* CaPdP (I41md): r²SCAN optical dielectric constant (real part, 633 nm) 0.40, imaginary part of the dielectric function at 633 nm 16
* AuSnSe4 (C2/m): r²SCAN+rVV10 optical dielectric constant (real part, 633 nm) -2.4, imaginary part of the dielectric function at 633 nm 16